Calculated properties

Formula; Symmetry; Functional; Theoretical least direct gap [eV]
LuCuS2; P3m1; HSE06; 3.13
Na4BaO3; P-31m; r2SCAN; 2.96